Calculated properties

At the DFT (LDA) level, InGaAsBi [Pmm2] (ε_biax = +1.2% in the (100) plane) shows a computed band gap E_g of 0.00 eV.

According to mBJ, Ga2AlLuO6 [Cm] has an average electron effective mass of 0.44 m₀.

According to DFT-PBEsol, Nb2Zr3O10 [C2/m] (uniaxial [100] strain of -2.4%) (remark: doubtful: the average over energy may be far from the value at the Fermi level itself, and can even change the other way) has an electronic density of states near the Fermi level (within about 0.4 eV) of 0.482 states/eV per atom.

According to DFT-PBEsol, CaPbSn2Se6 [P4/mmm] has a cell volume per atom of 28.4 Å³ per atom.

At the WC level, Tl3AsSe3 [R3m] (ε_biax = -2% in the (10-10) plane) shows a m_h* (harmonic average over directions) of 0.450 m₀, a strain energy E_s of 2.782 meV per atom and a mean in-plane stress σ_∥ (positive = tensile) of -0.846 GPa.

At the DFT-PBE level, Li2Fe3TeO8 [P63mc] (+2.25% biaxial strain in the (0001) plane, other dimensions held) shows an average nearest-neighbor distance of 1.989 angstrom, a smallest first-neighbour distance of iron of 1.983 angstrom and a maximum distance from Fe to its first-shell neighbors of 2.173 angstrom.

According to rev-vdW-DF2, BN [P-6m2] has a G_H of 95.69 GPa, a polycrystalline Young's modulus (Hill) of 233.3 GPa, an elastic modulus C11 of 883.1 GPa, an elastic modulus C12 of 197.1 GPa and an elastic modulus C13 of -0.49 GPa. Experiment gives BN (cubic, F-43m) a shear modulus of 409 GPa (isotropic average). Experiment gives BN (phase not stated) a Young's modulus of 85.5 GPa (ceramic, 298 K, parallel to grain).

At the DFT-PBE level, VNbTa2O10 [Pm] (ε_biax = -1.6% in the (001) plane) (remark: doubtful) shows a m_h* (harmonic average over directions) of 2.846 m₀.

At the PBE+D3(BJ) level, Ga8Se5S3 [P3m1] shows a cell volume per atom of 23.2 Å³ per atom.

According to PBE+D3(BJ), Pt3Ni2Ge2Si3 [Cmmm] (at 4 GPa) has an electronic density of states near the Fermi level (within about 0.2 eV) of 0.411 states/eV per atom.

At the HSE06@PBE level, SnHfSrBaO6 [F-43m] (uniaxial [110] strain of -0.75%) shows a computed direct band gap of 5.967 eV.

According to MACE-MPA-0 (machine-learned potential), Ga3In3P2As4 [Pm] has a G_H of 27.53 GPa and a polycrystalline Young's modulus (Hill) of 71.65 GPa.

According to DFT (LDA), B6N3AsP2 [Cm] (ε_biax = +3% in the (001) plane) has an electronic density of states near the Fermi level (within about 0.4 eV) of 0.030 states/eV per atom.

At the MS2 level, defect chalcopyrite Ga2HgSe4 [I-4] (uniaxial [001] strain of -0.75%) shows a m_h* (harmonic average over directions) of 0.271 m₀.

According to DFT-PBEsol, Zn3HgCdS5 [R3m] (ε_biax = -2.25% in the (11-20) plane) has a unit-cell edge length c of 47.57 angstrom, a density of 5.288 g/cm^3, an average nearest-neighbor distance of 2.351 angstrom, a smallest first-neighbour distance of zinc of 2.292 angstrom, a maximum distance from Zn to its first-shell neighbors of 2.365 angstrom and an out-of-plane strain ε_⊥ for the (11-20) orientation of 2.451 %.

According to PBE+D3(BJ), MoW3S2Se6 [P3m1] has a cell volume per atom of 19.2 Å³ per atom.

At the PBE+D3(BJ) level, V2Hf3S2Se8 [P3m1] (uniaxial [1-100] strain of +1.6%) shows an electronic density of states near the Fermi level (within about 0.4 eV) of 0.401 states/eV per atom, a spin polarisation in the vicinity of the Fermi level of 63.91 %, a largest on-site spin moment of 1.269 μ_B, a strain energy E_s of 1.637 meV per atom and a uniaxial normal stress (compression negative) of 1.540 GPa.

At the PBE+U level, Ni3O4 [Fd-3m] (+3% biaxial strain in the (001) plane) shows an electronic density of states near the Fermi level (within about 0.4 eV) of 0.583 states/eV per atom, a strain energy E_s of -19.38 meV per atom and a mean in-plane stress σ_∥ (positive = tensile) of 3.486 GPa.

At the DFT (LDA) level, Al3NPAs [P3m1] shows an elastic modulus C44 of 41.76 GPa, a VRH Poisson's ratio of 0.304, a hardness (Vickers, empirical estimate) of 6.536 GPa, a polycrystalline longitudinal sound velocity of 6.890 km/s, a polycrystalline transverse sound velocity of 3.653 km/s and a Debye temperature (elastic) of 471.4 K.

At the DFT (LDA) level, CrNbGe [P3m1] shows a cell volume per atom of 15.0 Å³ per atom.

At the r²SCAN+D3(BJ) level, Mo3TaS8 [Pmm2] (uniaxial [001] strain of -2.4%) shows a maximum distance from Ta to its first-shell neighbors of 2.430 angstrom and a mean transverse normal strain of 0.474 %.

According to PET-OMat-S+D3(BJ) (machine-learned potential), InP [P6_3mc] (constrained to the InAs lattice) has a lowest optical-branch frequency at the BZ center (negative for an imaginary mode) of 56.90 cm^-1.

According to DFT-PBE, Pd5Co4Fe3 [Pmmm] (constrained to the Fe3Co4Ni5 lattice) has an average nearest-neighbor distance of 2.469 angstrom and a ⟨d_NN⟩ (Pd site, 12-fold coordination) of 2.514 angstrom.

According to DFT-PBEsol, Sn3GeSi2N8 [Pm] (+1.5% biaxial strain in the (100) plane, other dimensions held) (remark: doubtful) has a m_h* (harmonic average over directions) of 1.689 m₀.

At the rev-vdW-DF2 level, AlGa2Sc2N5 [R3m] shows an average electron effective mass of 0.36 m₀.

At the DFT-PBEsol level, CsCl-type RbI (under 1 GPa pressure) shows a G_H of 10.51 GPa, a polycrystalline Young's modulus (Hill) of 26.59 GPa and a ΔH relative to P63/mmc of -41.11 meV per atom. As measured, RbI (Fm-3m) at ambient pressure has a shear modulus of 5 GPa. As measured, RbI (NaCl structure, Fm-3m) at ambient pressure has a Young's modulus of 13.04 GPa (polycrystal, 298 K, Voigt-Reuss-Hill average of single-crystal constants, from single-crystal elastic constants).

According to GFN1-xTB (tight binding), Ni2Co3Si10 [C2/m] has a cell volume per atom of 14.1 Å³ per atom.

According to PET-MAD-S 1.6+D3(BJ) (machine-learned potential), Ba3ZrHf2O9 [P4/mmm] (-3% uniaxial strain along [001]) has a strain energy E_s of 14.05 meV per atom and a uniaxial normal stress (compression negative) of -10.70 GPa.

According to DFT (LDA), AlScGeO [R-3m] has an electronic density of states near the Fermi level (within about 0.2 eV) of 0.126 states/eV per atom.

According to DFT-PBEsol, Al2PAs [R3m] (+1.5% uniaxial strain along [0001]) has an ε_s of 11.1.

According to SCAN, NaPF4 [R-3m] has a computed direct band gap of 3.408 eV.

According to MACE-MPA-0 (machine-learned potential), RuHfSr2O6 [I4/m] has a cell volume per atom of 13.3 Å³ per atom.